α-cristobalite SiO2(101) with 4.9 single silanols per nm², band of the rock of CH3 bonded to Al (mixed with the motion of the slab's own bonds; the higher in wavenumber of 2 such; 2 modes per cell) at the reacting site after the step Hf-O-H* + AlMe3 → Hf-O-AlMe2* + CH4 (earlier: HfCl4 binds at O-H and loses Cl as HCl, then H2O replaces the grafted group's Cl with OH, releasing HCl (three times)), 1.6 nm² cell; r²SCAN+rVV10 (remark: not checked against measurements; the product may have lower forms; less sure, as it couples to atoms that were held); surface-normal component of the infrared intensity per cell 58 km/mol
H–Si(100)(2×1) with one Si–H bond per dimer atom, band of the C-C stretch of CH3 bonded to C (mixed with the rock of CH3 bonded to C; the higher in wavenumber of 2 such; one mode per cell) at the reacting site after the step Si-H* + Ru(EtCp)(dmpd) → Si-Ru(EtCp)* + Hdmpd (dmpd = 2,4-dimethylpentadienyl), in-plane cell area of 1.2 nm²; rev-vdW-DF2 (remark: not checked against measurements; the product may have lower forms); surface-normal component of the infrared intensity per cell 0.1 km/mol